compound  space group  functional  remark  formation energy [eV/atom]  measured
TaNi₅  Cmmm  DFT-HSE06  doubtful: it includes the strain energy of another functional's geometry  -0.12  -
Fr₃IrF₆  Fm3̄m  PET-MAD-S 1.6 (machine-learned potential)  -  -2.48  -
CoNi₃Cu₂  P3m1  DFT-PBEsol  -  0.01  -
Li₃Hg₂In₃Se₈  P4̄  DFT-r2SCAN  -  -0.85  -
As₂OSeS  C2/m  SevenNet-0+D3(BJ) (machine-learned potential)  -  -0.43  -
Rb₂MgZn₂Se₄  C2/m  DFT-PBEsol  -  -1.01  -
TiNb₂C₂  C2/c  SG4  doubtful: it includes the strain energy of another functional's geometry  -0.69  -
CaNbO3  Pnma  DFT-HSE06  doubtful: it includes the strain energy of another functional's geometry  -2.84  -
Ta₂RuAl₃  P6₃/mmc  DFT-HSE06  doubtful: it includes the strain energy of another functional's geometry  -0.54  -
TiTa4C4  I4/m  OFR2  doubtful: it includes the strain energy of another functional's geometry  -0.78  -
vacancy-ordered double perovskite Cs2TeBr6  Fm-3m  SevenNet-0 (machine-learned potential)  -  -1.24  -
GaAl₇P₇As  Cm  r²SCAN+D3(BJ)  -  -0.68  -
LaAu₄  I4/mmm  DFT-HSE06  doubtful: it includes the strain energy of another functional's geometry  -0.58  -
Pb5SSe3Te  Cm  r²SCAN+SOC  doubtful: it includes the strain energy of another functional's geometry  -0.53  -
ZnMoO4  C2/c  rVV10  -  -1.94  ZnMoO4 (P-1): formation enthalpy = -1139.7 kJ/mol
stannic selenide  Fdd2  DFT-r2SCAN  doubtful: it includes the strain energy of another functional's geometry  -0.38  SnSe2 (P-3m1): formation enthalpy = -121.34 kJ/mol
Ir₃CuZn₄  I4/mmm  PET-MAD-S 1.6 (machine-learned potential)  -  -0.22  -
Sr₄SbBr₅  C2/m  GAM  doubtful: it includes the strain energy of another functional's geometry  -1.72  -
ZrNi5B2  Immm  DFT-r2SCAN  -  -0.46  -
LiInSi₂O₆  C2/c  DFT-PBEsol  -  -2.48  -
Ga₂SiS  I4̄2d  DFT-r2SCAN  -  -0.35  -
Ti₂Ni₂Ga  P4/mbm  r²SCAN+rVV10  -  -0.52  -
YHo2Cs3Se6  C2/m  DFT-PBEsol  not the ground state  -1.71  -
Y₃Cu₂  Cmmm  DFT-HSE06  doubtful: it includes the strain energy of another functional's geometry  -0.18  -
NbPdSi  Pnma  MS1  doubtful: it includes the strain energy of another functional's geometry  -0.70  -
Ga5AlAs2Sb4  Pm  AM05  doubtful: it includes the strain energy of another functional's geometry  -0.17  -
SrAg₂GaSn  Imm2  PET-OMAD-S (machine-learned potential)  -  -0.36  -
HfRh₃Ge₂  P6₃/mmc  r²SCAN+SOC  doubtful: it includes the strain energy of another functional's geometry  -0.78  -
Hf₂TiNbN₄  R3m  MACE-MPA-0 (machine-learned potential)  -  -1.61  -
Nb₃Ni₂  I4/mmm  DFT-HSE06  doubtful: it includes the strain energy of another functional's geometry  -0.08  -
distrontium stannate  P4₂/ncm  r²SCAN+D3(BJ)-ATM  -  -2.70  -
Ga₅Al₃N₇P  P3m1  SevenNet-0 (machine-learned potential)  -  -0.67  -